Computed values

monoclinic HfO2 (P21/c), Ti on Hf's site next to interstitial N, charge -1, at a 3-fold site of O, C1 symmetry, local vibrational mode: the only one, mainly a stretch of O-N / r2SCAN (remark: the structure may be metastable in r2SCAN) / share of the mode's kinetic energy (on the defect's N): 0.54 / share of the mode's kinetic energy (on an O 1.46 Å from the defect's N): 0.42